Crystal	System	Theory	Remark	Result
2×1-reconstructed clean Si(001) surface at −3.0% biaxial in-plane strain	neutral In atom on Si's site, 2.22 nm² slab cell	RPBE//r2SCAN+rVV10	r2SCAN+rVV10 missed its lab check; may include the trapping of the dopant's carrier	E(top layer) − E(layer 9) -1.27 eV; energy change on moving the atom from the ninth to the second layer -0.76 eV; third-layer segregation energy between the dimer rows, referenced to the ninth layer, negative if favourable -0.59 eV; E_seg(9→3), site below a dimer row, negative = favourable -0.71 eV; segregation energy to the 4th atomic layer from the 9th, between the dimer rows (negative = energetically favored) -0.38 eV; segregation energy from the ninth to the sixth atomic layer, negative if favourable -0.08 eV
Cl-passivated Ge(001)-(2×1)	neutral Bi atom on Ge's site, 1.28 nm² slab cell	r2SCAN+rVV10	this method missed its lab check; includes a rearrangement of the surface; other bonds change too; the dopant has lost some of that site's bonds	E(top layer) − E(layer 9) -0.85 eV